Computed values

## MgNb₂Ir₂Zn₃ [I4̄2d]
DFT-r2SCAN results
theoretical density: 10.89 g/cm³
signed distance to the hull of all other phases (positive above): 60 meV atom⁻¹
cohesive energy (E_coh): 4.53 eV/atom

## Mn₂Ga₂S₅ [P3̄m1]
DFT-r2SCAN results
theoretical density: 3.73 g/cm³
cohesive energy (E_coh): 3.93 eV/atom
experiment: density 3.73 g/cm³ (trigonal)

## GeAs [C2/m]
DFT-r2SCAN results
theoretical density: 4.51 g/cm³
signed distance to the hull of all other phases (positive above): 5 meV atom⁻¹
cohesive energy (E_coh): 3.43 eV/atom
experiment: density 5.37 g/cm³ (SiAs type, directly measured density)

## BeGaAlO₄ [Pnma]
DFT-PBEsol results
theoretical density: 4.66 g/cm³
signed distance to the hull of all other phases (positive above): -12 meV atom⁻¹

## TaMo₂B₂ [P4/mbm]
r2SCAN+rVV10 results
theoretical density: 11.18 g/cm³
signed distance to the hull of all other phases (positive above): 94 meV atom⁻¹
cohesive energy (E_coh): 7.06 eV/atom
electronic density of states at the Fermi level N(E_F): 0.48 per eV per atom

## LiLa₂AgTe₄ [P4̄]
r2SCAN+rVV10 results
theoretical density: 5.58 g/cm³
signed distance to the hull of all other phases (positive above): 88 meV atom⁻¹
cohesive energy (E_coh): 4.25 eV/atom

## Ba₆ZnAl₉ [P3m1]
DFT-r2SCAN results
theoretical density: 4.01 g/cm³
signed distance to the hull of all other phases (positive above): 3 meV atom⁻¹
cohesive energy (E_coh): 3.17 eV/atom
electronic density of states at the Fermi level N(E_F): 0.23 per eV per atom

## In₄Al₅Sb₉ [I4̄m2]
r2SCAN+rVV10 results
theoretical density: 4.95 g/cm³
signed distance to the hull of all other phases (positive above): 9 meV atom⁻¹
cohesive energy (E_coh): 3.24 eV/atom

## PtRuO₄ [Cmmm]
DFT-r2SCAN results
theoretical density: 9.30 g/cm³
signed distance to the hull of all other phases (positive above): 7 meV atom⁻¹
cohesive energy (E_coh): 4.81 eV/atom
electronic density of states at the Fermi level N(E_F): 0.06 per eV per atom

## CaY₇Mn₇ThO₂₄ [P1]
r2SCANh results
theoretical density: 5.91 g/cm³
signed distance to the hull of all other phases (positive above): 48 meV atom⁻¹

## Ti3W2PtB8 [Pmmm]
DFT-r2SCAN results
theoretical density: 9.84 g/cm³
signed distance to the hull of all other phases (positive above): 62 meV atom⁻¹
cohesive energy (E_coh): 6.87 eV/atom
electronic density of states at the Fermi level N(E_F): 0.34 per eV per atom

## Na₃Li₄SrAg₂Mg₂Te₈ [C2/m]
DFT-r2SCAN results
theoretical density: 4.34 g/cm³
signed distance to the hull of all other phases (positive above): 28 meV atom⁻¹
cohesive energy (E_coh): 2.97 eV/atom
electronic density of states at the Fermi level N(E_F): 0.37 per eV per atom

## CdZnIn₂Ga₂Sn₂As₄P₄ [P1], spin polarisation off
r2SCAN+rVV10 results
theoretical density: 5.13 g/cm³
cohesive energy (E_coh): 3.28 eV/atom

## Sc₃Hf₂Ga₃ [P6₃/mcm], spin polarisation off
DFT-r2SCAN results
theoretical density: 7.11 g/cm³
cohesive energy (E_coh): 4.70 eV/atom
electronic density of states at the Fermi level N(E_F): 0.868 per eV per atom

## NdYb₂Ag₂ [P4/mbm]
DFT-r2SCAN results
theoretical density: 8.58 g/cm³
signed distance to the hull of all other phases (positive above): 29 meV atom⁻¹
electronic density of states at the Fermi level N(E_F): 1.08 per eV per atom

## RbSr2Co5Ge5 [P4/nmm]
r2SCAN+rVV10 results
theoretical density: 5.83 g/cm³
signed distance to the hull of all other phases (positive above): 47 meV atom⁻¹
cohesive energy (E_coh): 4.12 eV/atom
electronic density of states at the Fermi level N(E_F): 0.38 per eV per atom